[r2SCAN] hexagonal Sn₃Zn₆Ca₂ (space group P-62m, #189): shear modulus = 24.8 GPa, Young's modulus = 64.4 GPa, Poisson ratio = 0.30, density = 5.78 g/cm³, hydrostatic bulk modulus = 52.9 GPa, universal anisotropy index = 1.3
[r2SCAN] orthorhombic AuLaBaSi₃ (space group Fmmm, #69): shear modulus = 48.8 GPa, Young's modulus = 121 GPa, Poisson ratio = 0.23, density = 6.39 g/cm³, hydrostatic bulk modulus = 74.3 GPa, universal anisotropy index = 0.20
[r2SCAN] orthorhombic InSr (space group Fdd2, #43): shear modulus = 20.0 GPa, Young's modulus = 48.9 GPa, Poisson ratio = 0.23, density = 4.88 g/cm³, hydrostatic bulk modulus = 29.4 GPa, universal anisotropy index = 0.66
[r2SCAN] tetragonal Mo₃Nb₂Ta (space group P4/mmm, #123): shear modulus = 77.9 GPa, Young's modulus = 210 GPa, Poisson ratio = 0.35, density = 10.9 g/cm³, hydrostatic bulk modulus = 231 GPa, universal anisotropy index = 0.73
[r2SCAN+rVV10] LaY2Sb3 (space group Immm): shear modulus = 37.4 GPa, Young's modulus = 93.5 GPa, Poisson ratio = 0.25, density = 6.03 g/cm³, hydrostatic bulk modulus = 62.3 GPa, universal anisotropy index = 1.3
[r2SCAN] monoclinic RuFeP₄ (space group P2/m, #10): shear modulus = 158 GPa, Young's modulus = 373 GPa, Poisson ratio = 0.18, density = 5.70 g/cm³, hydrostatic bulk modulus = 189 GPa, universal anisotropy index = 0.47
[r2SCAN] NbMo8 (space group I4/mmm): shear modulus = 121 GPa, Young's modulus = 313 GPa, Poisson ratio = 0.30, density = 9.99 g/cm³, hydrostatic bulk modulus = 261 GPa, universal anisotropy index = 0.28
[r2SCAN+rVV10] triclinic (NH₄)₂Mg₃(HPO₄)₄·8H₂O (space group P-1, #2): shear modulus = 23.8 GPa, Young's modulus = 61.8 GPa, Poisson ratio = 0.30, density = 2.09 g/cm³, hydrostatic bulk modulus = 50.7 GPa, universal anisotropy index = 0.52; vs experiment: density 2.03 g/cm³ (hannayite, calculated from X-ray cell)
[r2SCAN] tetragonal FeMoNb₂ (space group P4/mmm, #123): shear modulus = 63.3 GPa, Young's modulus = 171 GPa, Poisson ratio = 0.35, density = 8.87 g/cm³, hydrostatic bulk modulus = 189 GPa, universal anisotropy index = 0.79
[r2SCAN] orthorhombic Au₃Sr₂ (space group Immm, #71): shear modulus = 19.7 GPa, Young's modulus = 52.8 GPa, Poisson ratio = 0.34, density = 9.73 g/cm³, hydrostatic bulk modulus = 55.2 GPa, universal anisotropy index = 0.23
[r2SCAN] hexagonal PtTi₆Te₂ (space group P-62m, #189): shear modulus = 58.9 GPa, Young's modulus = 154 GPa, Poisson ratio = 0.31, density = 7.53 g/cm³, hydrostatic bulk modulus = 132 GPa, universal anisotropy index = 0.05
[r2SCAN+rVV10] BaZnCl4 (space group Pnna): shear modulus = 10.3 GPa, Young's modulus = 27.3 GPa, Poisson ratio = 0.33, density = 3.41 g/cm³, hydrostatic bulk modulus = 26.3 GPa, universal anisotropy index = 0.87